F-terminated wurtzite ZnO(101̄0) with 11.9 F/nm², ligand transfer F* + AlCl3 → Cl* + AlFCl2, which hands Cl to a top Zn atom (originally bonded to 4 F and 1 O), 1.34 nm² surface cell
functional: HSE06-D3(BJ)//r2SCAN+rVV10
remark: not checked against measurements; other bonds change too; the surface is metastable, as it has a lower form
reaction energy (from the separated reactants to the separated products): -0.80 eV
reaction energy (from the separated reactants to the adsorbed products, before desorption): -3.48 eV
desorption energy of the gaseous product: 2.68 eV

the reaction CC(O)CC(C)O* → CC(C)O* + CCO* on Mo(321)
functional: optB88-vdW//rev-vdW-DF2
remark: not checked against measurements
reaction energy (each species adsorbed separately): -0.11 eV

reaction Sc(MeCp)3* + H* → Sc(MeCp)2* + MeCpH* on Al/Sc-terminated Al3Sc(111), MeCpH: 1-methylcyclopentadiene
functional: r2SCAN+rVV10//rev-vdW-DF2
remark: this method puts whole depositions too far uphill
reaction energy (each species adsorbed separately): 0.02 eV

dissociation of surface-bound cyclo[CH₂CH₂CH₂CH₂CH] into cyclo[CH₂CH₂CH₂CHCH]* and H* on NbSi₂(101̄2) terminated by Si
functional: r2SCAN+rVV10//rev-vdW-DF2
remark: not checked against measurements
reaction energy (each species adsorbed separately): 0.15 eV